First-principles data

Task: estimate the r2SCAN+rVV10 result for the band of the antisymmetric N-H stretch of weakly hydrogen-bonded NH2 bonded to Si (3 modes per cell) at the reacting site before the step N-H* + Si(nPr)Cl3 → N-Si(nPr)Cl2* + HCl on β-Si₃N₄(0001) with 6.0 NH₂/nm² and 6.0 NH/nm² (cell covering 1.5 square nanometres).
Answer: average length of the stretching bonds 1.011 angstrom, axial component of the bond's Cartesian interatomic force constant 41.8 eV/Å² and hydrogen-to-nitrogen distance in the hydrogen bond 2.24 angstrom

Task: estimate the PBEsol result for the band of the Si-Cl stretch of Cl bonded to Si (mixed with the motion of the slab's own bonds; one mode per cell) at the reacting site before the step Cl* + H* → HCl(g) (at the two atoms of one dimer (Si-Cl and Ge-H)) on otherwise adsorbate-free Si(001)(2×1) (cell covering 2.4 square nanometres).
Answer: average length of the stretching bonds 2.081 angstrom

Q: What does PBEsol give for the band of the Si-O stretch of OH bonded to Si (mixed with the bend of OH bonded to Si; motion of the slab's own bonds; the higher in wavenumber of 2 such; one mode per cell) at the reacting site after the step O-H* + SiH3(NiPr2) → O-SiH3* + HNiPr2 on OH-terminated amorphous SiO₂ (4.1 OH nm⁻²) (cell covering 1.5 square nanometres) (remark: one small patch, and a learned potential made the glass; the product may have lower forms)?
A: The average length of the stretching bonds is 1.599 angstrom.

Q: What does r2SCAN+rVV10 give for the band of the symmetric Si-C stretch of CH3 bonded to Si (mixed with the motion of the slab's own bonds; one mode per cell) at the reacting site after the step SiMe3(NMe2) → SiMe3* + NMe2* on pristine (0001) facet of alpha-Al₂O₃ (cell covering 1.4 square nanometres) (remark: the product may have lower forms)?
A: The average length of the stretching bonds is 1.863 angstrom, the axial component of the bond's Cartesian interatomic force constant is 14.8 eV/Å² and the contrib. of named motion to band is 38 %.